| Compound | Space group | Functional | Plasma frequency ωp [eV] | rms electron group velocity at EF [×10⁵ m/s] | ρ·λ [×10⁻¹⁶ Ω m²] | min. plasma freq. [eV] | Maximum Drude plasma frequency [eV] | ρ × λ (best axis) [×10⁻¹⁶ Ω m²] |
|---|---|---|---|---|---|---|---|---|
| monoclinic Cu₄Pd₂Y₃ | C2/m | r2SCAN | 4.49 | 4.70 | 12.6 | 3.72 | 5.05 | 10.4 |
| monoclinic Sn₃Rh₇ | C2/m | r2SCAN | 2.76 | 2.83 | 19.8 | 2.39 | 2.94 | 17.4 |
| monoclinic Al₈Ir₂Si | C2/m | r2SCAN | 4.22 | 7.09 | 20.7 | 3.83 | 4.76 | 17.7 |
| monoclinic Sn₃Pd₂Ca₂ | C2/m | r2SCAN | 4.42 | 6.48 | 17.4 | 4.14 | 4.89 | 13.9 |
| orthorhombic Al₂GaPt₂NiHf₃ | Amm2 | r2SCAN | 3.35 | 6.07 | 27.0 | 0.84 | 5.67 | 9.48 |
| Ba2ZnGe2 | C2/m | r2SCAN | 0.82 | 4.44 | 347 | 0.58 | 1.04 | 231 |
| hexagonal Al₃ZnY₃Si₂ | P6̄2m | r2SCAN | 3.03 | 4.18 | 24.6 | 2.66 | 3.19 | 22.6 |
| tetragonal Zn₂ScY₂ | P4/mbm | r2SCAN | 2.49 | 2.62 | 23.1 | 1.42 | 3.83 | 10.7 |